Simulation summary

Compound	Case	Functional	Remark	Rice-Wang change in the work of separation per antisite atom (negative if embrittling) (antisite atom at its most stable site on either fracture surface) [eV]	Change in the work of separation per area (antisite atom at its most stable site on either fracture surface) [J/m²]	Free-surface segregation energy from a substitutional site in bulk NiSi2 (negative if bound) (antisite atom at its most stable site on either fracture surface) [eV]
Ni-for-Si substitution at the fluorite NiSi2 Σ3 (111)[1-10] STGB	boundary-plane supercell of 0.88 nm² containing one antisite atom	DFT (r2SCAN)	not checked against measurements	-1.31	-0.24	0.25